Within PBEsol, YZrPtPd (F$\bar{4}$3m) is found to have an atomic volume of 19.3 Å³ per atom.
Within LDA, Ni4Al (I4/m) is found to have an atomic volume of 10.5 Å³ per atom.
Within PBEsol, HfPt$_3$B (Pm$\bar{3}$m) is found to have an electronic DOS in a window of about ±0.2 eV centered on the Fermi energy of 0.768 states/eV per atom.
Within PBEsol, ordered BeZnS$_{0.5}$Te$_{1.5}$ (P$\bar{4}$m2) is found to have a hole conductivity effective mass (directional harmonic mean) of 0.271 m0, a G$_{Hill}$ of 31.67 GPa, an isotropic Young's modulus in the Voigt–Reuss–Hill (VRH) scheme of 81.04 GPa, an elastic stiffness coefficient c$_{11}$ of 109.9 GPa and an elastic stiffness coefficient c$_{12}$ of 28.27 GPa.
Within PBEsol on HSE06 bands + SOC, YSc$_2$GaN$_4$ (Cmmm) (remark: doubtful) is found to have a direction-averaged μ$_e$ at 300 K of 362.0 cm² V⁻¹ s⁻¹, an electron mobility at 300 K averaged over directions in the strained plane of 299.9 cm² V⁻¹ s⁻¹, an out-of-plane electron mobility at 300 K under in-plane strain of 486.2 cm² V⁻¹ s⁻¹, a μ$_h$ (300 K, directional average) of 141.2 cm² V⁻¹ s⁻¹, an average hole mobility in the strained plane at 300 K of 155.9 cm² V⁻¹ s⁻¹ and a hole mobility μ$_h$ normal to the plane of strain at 300 K of 111.7 cm² V⁻¹ s⁻¹.
Within HSE06, HfCo3Zn2 (P4/mmm) (remark: doubtful: the cell isn't fully relaxed) is found to have an atomic volume of 14.8 Å³ per atom.
Within rVV10, NaAlP2S6 (C2) is found to have a formation energy from the elements of -0.75 eV per atom.
Within PBEsol, BaSrTe2O8 (R-3) (remark: doubtful) is found to have a hole conductivity effective mass (directional harmonic mean) of 3.106 m0.
Within PBEsol, HfHgS$_2$ (P3m1) is found to have an elastic stiffness coefficient c$_{11}$ of 93.68 GPa, an elastic stiffness coefficient c$_{12}$ of 17.40 GPa, an elastic stiffness coefficient c$_{13}$ of 0.38 GPa, an elastic stiffness coefficient c$_{33}$ of 26.10 GPa and an elastic stiffness coefficient c$_{44}$ of -1.48 GPa.
Pb$_3$HgS$_2$Te$_2$ (P3m1) was studied in r2SCAN, where its formation energy from the elements equals -0.35 eV per atom.
TaMo$_2$ (P4/nmm) was studied in LAK (remark: doubtful: it includes the strain energy of another functional's geometry), where its formation energy from the elements equals -0.09 eV per atom.
ordered Ti$_{1.5}$Zr$_{1.5}$MoC$_4$ (P3m1) was studied in PBEsol (remark: without LO-TO splitting), where its highest Γ-point phonon frequency equals 758 1/cm.